Compound  Space group  Theory  Remark  Energy of mixing from Ag8In3 and Ag8Ga3 in the C2/m structure [meV/atom]
monoclinic Ag8In2Ga  C2/m  optB88-vdW  doubtful: it includes the strain energy of another functional's geometry  3.831